Q: What does RPBE//rev-vdW-DF2 give for the reaction CH2CHCHCH2* + O* → CH2CHCHCH* + OH* on the Ru(10-15) surface (remark: not checked against measurements)?
A: The reaction energy (each species adsorbed separately) is 1.01 eV.

Task: estimate the optB88-vdW//rev-vdW-DF2 result for the reaction MoOI4* → MoOI3* + I* on Mo(321) (remark: this method puts whole depositions too far uphill; a pose with a barely broken bond is lower).
Answer: reaction energy (each species adsorbed separately) -1.53 eV